Within r²SCAN, TaRhNi2 intermetallic (space group P4/mmm) (remark: without LO-TO splitting) is found to have a highest optical phonon frequency at Γ of 256 cm^-1. Y2CoPtB (space group P4/mmm) (+3% biaxial strain in the (110) plane) was studied in r²SCAN (remark: without LO-TO splitting), where its highest optical phonon frequency at Γ equals 640 cm^-1. Within GGA-PBEsol, Zr4AgGa intermetallic (space group I422) (remark: without LO-TO splitting) is found to have a highest optical phonon frequency at Γ of 267 cm^-1. Within r²SCAN, the cadmium zinc sulfide CdZn4S5 (space group R3m) (remark: without LO-TO splitting) is found to have a highest optical phonon frequency at Γ of 346 cm^-1. Y4InZn (space group P4/mmm) (on the lattice of Y4AuZn) was studied in SevenNet-0 (machine-learned potential) (remark: without LO-TO splitting), where its highest optical phonon frequency at Γ equals 131 cm^-1. the zirconium nitride Zr3N2 (space group R-3m) (P = 4.5 GPa) was studied in r²SCAN (remark: without LO-TO splitting), where its highest optical phonon frequency at Γ equals 501 cm^-1. the aluminum selenide Al2Se5 (space group C2/m) (uniaxial strain ε = -1% along [010]) was studied in HSE06+D3(BJ) (remark: without LO-TO splitting), where its highest optical phonon frequency at Γ equals 472 cm^-1. Ir2Rh2Cu intermetallic (space group Cm) was studied in GGA-PBEsol (remark: without LO-TO splitting), where its highest optical phonon frequency at Γ equals 229 cm^-1. Ru2Al3 intermetallic (space group I4/mmm) (uniaxial strain ε = +1% along [100]) was studied in HSE (remark: without LO-TO splitting), where its highest optical phonon frequency at Γ equals 423 cm^-1. Zr2As (space group P4/nmm) was studied in GGA-PBEsol (remark: without LO-TO splitting), where its highest optical phonon frequency at Γ equals 297 cm^-1. Within HSEsol, CaYCuAl intermetallic (space group F-43m) (in the unit cell of CaYCuGa) (remark: without LO-TO splitting) is found to have a highest optical phonon frequency at Γ of 263 cm^-1. Ag2BeSiTe4 (space group I-42m) was studied in GGA-PBEsol (remark: without LO-TO splitting), where its highest optical phonon frequency at Γ equals 454 cm^-1. Sc2Co3Ga intermetallic (space group R-3m) was studied in GGA-PBEsol (remark: without LO-TO splitting), where its highest optical phonon frequency at Γ equals 351 cm^-1. TiMoPd intermetallic (space group P4/nmm) (in the unit cell of VMoPd) was studied in HSE (remark: without LO-TO splitting), where its highest optical phonon frequency at Γ equals 315 cm^-1. SnCd2SiN4 (space group I-4) was studied in PET-OMAD-S (machine-learned potential) (remark: without LO-TO splitting), where its highest optical phonon frequency at Γ equals 779 cm^-1. Within GGA-PBEsol, Ti6Zn2AlIn3 intermetallic (space group I4mm) (remark: without LO-TO splitting) is found to have a highest optical phonon frequency at Γ of 293 cm^-1. InAuNiSn (space group P3m1) was studied in HSE (remark: without LO-TO splitting), where its highest optical phonon frequency at Γ equals 229 cm^-1. Within HSE, Sn2Pb2SeSTe2 (space group Pm) (remark: without LO-TO splitting) is found to have a highest optical phonon frequency at Γ of 178 cm^-1. Sr2Rh3Zn intermetallic (space group R-3m) was studied in PET-MAD-S 1.6 (machine-learned potential) (remark: without LO-TO splitting), where its highest optical phonon frequency at Γ equals 214 cm^-1. Within PET-MAD-S 1.6 (machine-learned potential), Mg4GaNbO8 (space group F-43m) (remark: without LO-TO splitting) is found to have a highest optical phonon frequency at Γ of 830 cm^-1. Within PET-OMat-S (machine-learned potential), Zn4MgSeTe4 (space group Imm2) (remark: without LO-TO splitting) is found to have a highest optical phonon frequency at Γ of 292 cm^-1. Within AM05, Li2NaBrI2 (space group I4/mmm) (P = 3 GPa) (remark: without LO-TO splitting) is found to have a highest optical phonon frequency at Γ of 212 cm^-1. Hf3Si3N8 (space group R-3m) was studied in vdW-DF3-opt2 (remark: without LO-TO splitting), where its highest optical phonon frequency at Γ equals 891 cm^-1. TiCoZn intermetallic (space group Cmcm) was studied in HSE (remark: without LO-TO splitting), where its highest optical phonon frequency at Γ equals 312 cm^-1.